Simulation summary

Formula	Functional	Cell volume per atom [Å³/atom]
laflammeite (Pd3Pb2S2)	DFT-r2SCAN	21.1